## W at the Σ5 (001) twist grain boundary in fcc Ir, most stable site, one solute atom per 0.74 nm²
r²SCAN results
minimum W-Ir distance from the solute: 2.63 Å
Bader charge of solute W: 1.38 e
Voronoi volume of the W solute: 14.1 Å^3